DFT-PBE predicts that B31 NiSi (under 5 GPa pressure) has a density of states N(E) averaged over approximately E<sub>F</sub> ± 0.2 eV of 0.245 states/eV per atom.
DFT-PBE gives CuIr<sub>2</sub> in I4/mcm a density of states N(E) averaged over approximately E<sub>F</sub> ± 0.2 eV of 1.387 states/eV per atom.
In the lab, NiO (Fm-3m) shows an ordered moment of 1.9 μB (for Ni). DFT-PBE predicts that NiO in P4<sub>2</sub>/mnm has a density of states N(E) averaged over approximately E<sub>F</sub> ± 0.2 eV of 0.911 states/eV per atom, a spin polarization ratio near the Fermi energy of -54.50 % and a maximum atom-resolved spin moment of 1.433 Bohr magnetons.
DFT-PBEsol gives Al<sub>4</sub>O<sub>4</sub>TeSe in Cmmm a density of states N(E) averaged over approximately E<sub>F</sub> ± 0.2 eV of 0.128 states/eV per atom.